Simulation summary

With DFT-PBEsol, we obtain for Hg4SSe2Te (R3m) a Voigt–Reuss–Hill shear modulus of 13.98 GPa, a Young's modulus (Voigt–Reuss–Hill average) of 38.34 GPa, a C11 of 72.99 GPa, a C12 of 39.61 GPa, a C13 of 35.42 GPa and a C33 of 80.53 GPa. With HSEsol, we obtain for CaCu2SiTe4 (I-42m, No. 121) (remark: doubtful: the cell is unstable against strain in DFT) a Voigt–Reuss–Hill shear modulus of 9.63 GPa, a Young's modulus (Voigt–Reuss–Hill average) of 27.02 GPa, a C11 of 69.28 GPa, a C12 of 50.11 GPa, a C13 of 41.53 GPa and a C33 of 43.52 GPa. Calculations on Ca3Mg2Cu2As4 (P-3m1, No. 164) with DFT-PBEsol yield a Voigt–Reuss–Hill shear modulus of 43.59 GPa, a Young's modulus (Voigt–Reuss–Hill average) of 106.0 GPa, a C11 of 141.6 GPa, a C12 of 44.03 GPa and a C13 of 30.09 GPa. With hybrid DFT (HSE06), we obtain for AgCu2I4 (P-42m) a Voigt–Reuss–Hill shear modulus of 6.16 GPa, a Young's modulus (Voigt–Reuss–Hill average) of 16.73 GPa, a C11 of 26.72 GPa, a C12 of 17.83 GPa, a C13 of 16.97 GPa and a C33 of 21.63 GPa. With PET-MAD-S 1.6 (machine-learned potential), we obtain for Sn5GeSi3C (Cm) a Voigt–Reuss–Hill shear modulus of 35.52 GPa, a Young's modulus (Voigt–Reuss–Hill average) of 90.11 GPa, a Γ-point frequency of the computational cell's topmost phonon branch of 561.0 1/cm, an enthalpy of mixing ΔH_mix from the Imm2 end members Sn5GeSi4 and Sn5GeC4 of 48.06 meV per atom, a Poisson's ratio (Hill) of 0.269 and a theoretical Vickers hardness (Hv, empirical model) of 5.363 GPa. Calculations on Ti2WGe2Si4 (C222, No. 21) with PET-MAD-S 1.6 (machine-learned potential) yield a Voigt–Reuss–Hill shear modulus of 125.5 GPa, a Young's modulus (Voigt–Reuss–Hill average) of 292.7 GPa, a Poisson's ratio (Hill) of 0.167, a polycrystalline longitudinal elastic wave velocity vl of 6.708 km s⁻¹, a transverse elastic wave velocity in the polycrystal of 4.243 km s⁻¹ and a θD^el of 573.6 K. With PET-OMAD-S (machine-learned potential), we obtain for PbCdSnTe3 (P3m1, No. 156) a Voigt–Reuss–Hill shear modulus of 18.37 GPa, a Young's modulus (Voigt–Reuss–Hill average) of 48.42 GPa, a C11 of 66.49 GPa, a C12 of 30.85 GPa, a C13 of 35.75 GPa and a C33 of 62.11 GPa. Calculations on Ba4ZnCdAs4 (Cm, No. 8) with PET-OMat-S (machine-learned potential) (remark: doubtful: this method may have relaxed the cell to another structure than the given one) yield a Voigt–Reuss–Hill shear modulus of 16.50 GPa and a Young's modulus (Voigt–Reuss–Hill average) of 41.78 GPa. Calculations on MgIn2S2Te2 (C2, No. 5) with DFT-PBEsol yield a Voigt–Reuss–Hill shear modulus of 13.92 GPa, a Young's modulus (Voigt–Reuss–Hill average) of 35.85 GPa, a Γ-point frequency of the computational cell's topmost phonon branch of 315.4 1/cm, a Poisson's ratio (Hill) of 0.288, a polycrystalline longitudinal elastic wave velocity vl of 3.198 km s⁻¹ and a transverse elastic wave velocity in the polycrystal of 1.745 km s⁻¹. With DFT (r2SCAN), we obtain for marcasite-type iron diselenide (pressurized to 2 GPa) a Voigt–Reuss–Hill shear modulus of 105.7 GPa, a Young's modulus (Voigt–Reuss–Hill average) of 251.7 GPa, a Poisson's ratio (Hill) of 0.190, a polycrystalline longitudinal elastic wave velocity vl of 6.150 km s⁻¹ and a transverse elastic wave velocity in the polycrystal of 3.803 km s⁻¹. Calculations on Na2PtS2 (Immm, No. 71) with PET-OMAD-S (machine-learned potential) yield a Voigt–Reuss–Hill shear modulus of 11.04 GPa, a Young's modulus (Voigt–Reuss–Hill average) of 30.42 GPa, a Poisson's ratio (Hill) of 0.378, a polycrystalline longitudinal elastic wave velocity vl of 3.303 km s⁻¹, a transverse elastic wave velocity in the polycrystal of 1.464 km s⁻¹ and a θD^el of 182.2 K. Calculations on Ta3Cr5 (P4/mmm) with PET-OMat-S (machine-learned potential) yield a Voigt–Reuss–Hill shear modulus of 76.11 GPa, a Young's modulus (Voigt–Reuss–Hill average) of 204.4 GPa, a C11 of 358.7 GPa, a C12 of 145.5 GPa, a C13 of 148.2 GPa and a C33 of 353.2 GPa. With PET-OMat-S+D3(BJ) (machine-learned potential), we obtain for AgCdAlTe3 (Cm, No. 8) a Voigt–Reuss–Hill shear modulus of 12.90 GPa, a Young's modulus (Voigt–Reuss–Hill average) of 35.30 GPa, a Poisson's ratio (Hill) of 0.368, a polycrystalline longitudinal elastic wave velocity vl of 3.344 km s⁻¹, a transverse elastic wave velocity in the polycrystal of 1.529 km s⁻¹ and a θD^el of 162.3 K. Calculations on Li2Cd2PBi (R3m) with SevenNet-l3i5 (machine-learned potential) yield a Voigt–Reuss–Hill shear modulus of 10.96 GPa, a Young's modulus (Voigt–Reuss–Hill average) of 29.71 GPa, a C11 of 47.22 GPa, a C12 of 29.48 GPa, a C13 of 25.25 GPa and a C33 of 52.41 GPa. With PET-OMAD-S (machine-learned potential), we obtain for InAlBP3 (Pmn2_1, No. 31) a Voigt–Reuss–Hill shear modulus of 49.23 GPa, a Young's modulus (Voigt–Reuss–Hill average) of 124.8 GPa, a Poisson's ratio (Hill) of 0.267, a theoretical Vickers hardness (Hv, empirical model) of 7.434 GPa, a polycrystalline longitudinal elastic wave velocity vl of 6.472 km s⁻¹ and a transverse elastic wave velocity in the polycrystal of 3.647 km s⁻¹. With SevenNet-l3i5 (machine-learned potential), we obtain for Ba2Zn2OSe2F2 (I4/mmm, No. 139) a Voigt–Reuss–Hill shear modulus of 21.33 GPa, a Young's modulus (Voigt–Reuss–Hill average) of 57.76 GPa, a C11 of 104.9 GPa, a C12 of 78.38 GPa, a C13 of 45.97 GPa and a C33 of 72.13 GPa. With SevenNet-l3i5 (machine-learned potential), we obtain for HgMg3S2Te2 (P3m1, No. 156) a Voigt–Reuss–Hill shear modulus of 14.59 GPa, a Young's modulus (Voigt–Reuss–Hill average) of 39.00 GPa, a C11 of 60.40 GPa, a C12 of 33.38 GPa, a C13 of 26.21 GPa and a C33 of 65.91 GPa. Calculations on MgAgPtZn (F-43m, No. 216) with MACE-MPA-0 (machine-learned potential) yield a Voigt–Reuss–Hill shear modulus of 21.52 GPa, a Young's modulus (Voigt–Reuss–Hill average) of 60.24 GPa, a C11 of 104.1 GPa, a C12 of 97.48 GPa, a C44 of 56.90 GPa and a Poisson's ratio (Hill) of 0.399. Calculations on Er2ScInO (P4/mmm, No. 123) with SevenNet-l3i5 (machine-learned potential) yield a Voigt–Reuss–Hill shear modulus of 38.34 GPa, a Young's modulus (Voigt–Reuss–Hill average) of 102.7 GPa, a C11 of 146.6 GPa, a C12 of 73.43 GPa, a C13 of 91.51 GPa and a C33 of 161.2 GPa. With PET-OMAD-S+D3(BJ) (machine-learned potential), we obtain for SrAg2S2 (I4/mmm, No. 139) a Voigt–Reuss–Hill shear modulus of 28.06 GPa, a Young's modulus (Voigt–Reuss–Hill average) of 74.93 GPa, a C11 of 115.8 GPa, a C12 of 67.62 GPa, a C13 of 49.70 GPa and a C33 of 117.9 GPa. With MACE-MPA-0 (machine-learned potential), we obtain for Nb4Ti2Mo3 (P-3m1, No. 164) a Voigt–Reuss–Hill shear modulus of 34.94 GPa, a Young's modulus (Voigt–Reuss–Hill average) of 98.28 GPa, a C11 of 221.1 GPa, a C12 of 140.0 GPa, a C13 of 151.1 GPa and a C33 of 258.9 GPa. Calculations on Li2YSbTe3Se (Pm, No. 6) with PET-OMAD-S (machine-learned potential) yield a Voigt–Reuss–Hill shear modulus of 19.35 GPa, a Young's modulus (Voigt–Reuss–Hill average) of 48.92 GPa, a Γ-point frequency of the computational cell's topmost phonon branch of 266.4 1/cm, an enthalpy of mixing ΔH_mix from the P2/m end members Li2YSbTe4 and Li2YSbSe4 of -6.730 meV per atom, a Poisson's ratio (Hill) of 0.264 and a polycrystalline longitudinal elastic wave velocity vl of 3.341 km s⁻¹. With PET-MAD-S 1.6 (machine-learned potential), we obtain for Mo4Si3Ge (C2/m) a Voigt–Reuss–Hill shear modulus of 89.26 GPa, a Young's modulus (Voigt–Reuss–Hill average) of 231.7 GPa, a Poisson's ratio (Hill) of 0.298, a polycrystalline longitudinal elastic wave velocity vl of 6.397 km s⁻¹, a transverse elastic wave velocity in the polycrystal of 3.431 km s⁻¹ and a θD^el of 464.6 K. With MACE-MPA-0 (machine-learned potential), we obtain for CaMgSi2Al (I-4m2, No. 119) a Voigt–Reuss–Hill shear modulus of 23.28 GPa, a Young's modulus (Voigt–Reuss–Hill average) of 61.65 GPa, a C11 of 94.50 GPa, a C12 of 33.37 GPa, a C13 of 40.04 GPa and a C33 of 112.6 GPa. With BEEF-vdW, we obtain for BaPb3Se4 (Cmmm, No. 65) a Voigt–Reuss–Hill shear modulus of 22.77 GPa, a Young's modulus (Voigt–Reuss–Hill average) of 57.66 GPa, a Poisson's ratio (Hill) of 0.266, a polycrystalline longitudinal elastic wave velocity vl of 3.229 km s⁻¹ and a transverse elastic wave velocity in the polycrystal of 1.823 km s⁻¹. With DFT-PBEsol, we obtain for Ca4Mg2Sb3As (Cm, No. 8) a Voigt–Reuss–Hill shear modulus of 22.79 GPa, a Young's modulus (Voigt–Reuss–Hill average) of 57.11 GPa, a Poisson's ratio (Hill) of 0.253, a polycrystalline longitudinal elastic wave velocity vl of 4.250 km s⁻¹ and a transverse elastic wave velocity in the polycrystal of 2.444 km s⁻¹. Calculations on K4CdP2 (R-3m, No. 166) with PET-OMAD-S (machine-learned potential) yield a Voigt–Reuss–Hill shear modulus of 7.82 GPa, a Young's modulus (Voigt–Reuss–Hill average) of 20.24 GPa, a C11 of 29.06 GPa, a C12 of 9.83 GPa, a C13 of 7.82 GPa and a C33 of 39.38 GPa. Calculations on Sc3AlO (Pm-3m, No. 221) with PET-OMAD-S (machine-learned potential) yield a Voigt–Reuss–Hill shear modulus of 67.80 GPa, a Young's modulus (Voigt–Reuss–Hill average) of 165.1 GPa, a C11 of 183.4 GPa, a C12 of 54.51 GPa, a C44 of 70.15 GPa and a Poisson's ratio (Hill) of 0.218. Calculations on KSc2FeO6 (R-3, No. 148) with CHGNet 0.3.0+D3(BJ) (machine-learned potential) yield a Voigt–Reuss–Hill shear modulus of 42.95 GPa, a Young's modulus (Voigt–Reuss–Hill average) of 111.0 GPa, a C11 of 177.9 GPa, a C12 of 66.34 GPa, a C13 of 39.56 GPa and a C33 of 158.6 GPa. Calculations on ReCu4In (F-43m, No. 216) with DFT (r2SCAN) yield a Voigt–Reuss–Hill shear modulus of 57.22 GPa, a Young's modulus (Voigt–Reuss–Hill average) of 155.2 GPa, a C11 of 238.4 GPa, a C12 of 150.0 GPa, a C44 of 67.99 GPa and a Poisson's ratio (Hill) of 0.356. Calculations on Pt5Zn (Cmmm, No. 65) with MACE-MPA-0 (machine-learned potential) yield a Voigt–Reuss–Hill shear modulus of 66.71 GPa, a Young's modulus (Voigt–Reuss–Hill average) of 182.1 GPa, a Poisson's ratio (Hill) of 0.365, a polycrystalline longitudinal elastic wave velocity vl of 4.078 km s⁻¹, a transverse elastic wave velocity in the polycrystal of 1.881 km s⁻¹ and a θD^el of 254.2 K. Calculations on Pb7SnS8 (P4/mmm, No. 123) with DFT-PBEsol yield a Voigt–Reuss–Hill shear modulus of 32.39 GPa, a Young's modulus (Voigt–Reuss–Hill average) of 82.32 GPa, a C11 of 146.1 GPa, a C12 of 17.22 GPa, a C13 of 15.92 GPa and a C33 of 148.2 GPa.